DFT results

Pb2ZrTiO6 (R3m)
functional: HSE06 hybrid DFT
total (electronic + ionic) dielectric constant: 134
experimental value: PbZr0.5Ti0.5O3 (alloy): static permittivity 625 (bulk ceramic)

Sr₂Ru₃O₈ (C2/m, No. 12)
functional: r2SCAN, with HSE06's ε∞
total (electronic + ionic) dielectric constant: 12

CaGe3Se4 (R3)
functional: B3LYP
total (electronic + ionic) dielectric constant: 17

ordered In₀.₇₅Al₀.₂₅P (P-43m, No. 215)
functional: B3LYP
total (electronic + ionic) dielectric constant: 12

K₂CdSnTeSeS₂ (Cm, No. 8)
functional: r2SCANh
total (electronic + ionic) dielectric constant: 10

VO2(M1) (P21/c)
functional: r2SCAN+U, with PBEsol+U's ε∞
total (electronic + ionic) dielectric constant: 222
experimental value: static permittivity 30 (monoclinic, low-temperature insulating phase, approximate)

Ba2MgF6 (P-3m1)
functional: r2SCAN0
total (electronic + ionic) dielectric constant: 11

ScGaO₃ (Pna2₁, No. 33)
functional: r2SCAN meta-GGA
total (electronic + ionic) dielectric constant: 15

Cs₂RbHf₃Ge₃SbO₁₆ (Cc, No. 9)
functional: r2SCANh
total (electronic + ionic) dielectric constant: 8

Ca3Ti2O7 (Cmc21)
functional: HSEsol
total (electronic + ionic) dielectric constant: 61
experimental value: static permittivity 46 (ceramic, at 2.69 GHz)

ZrO(SeO₃) (P2₁/m, No. 11)
functional: r2SCAN+D4
total (electronic + ionic) dielectric constant: 18

Cd₈ZrTi₇O₂₄ (R3, No. 146)
functional: r2SCANh
total (electronic + ionic) dielectric constant: 31

GaSI₇ (Pc, No. 7)
functional: HSEsol
total (electronic + ionic) dielectric constant: 10

LiN₃ (C2/m, No. 12)
functional: r2SCANh
total (electronic + ionic) dielectric constant: 9

TiO(SeO3) (P212121)
functional: r2SCAN+rVV10
total (electronic + ionic) dielectric constant: 27

KNa₁₁Al₄F₂₄ (P1, No. 1)
functional: r2SCAN meta-GGA
total (electronic + ionic) dielectric constant: 6